Simulation summary

1. Hf2NiGa3 (Cm), (010) surface, no spin: r2SCAN work function 4.46 eV